Computed values

| Compound | Space group | Method | Theoretical band gap [eV] |
|---|---|---|---|
| Li₂MgZnH₆ | R3 | PBEsol | 2.15 |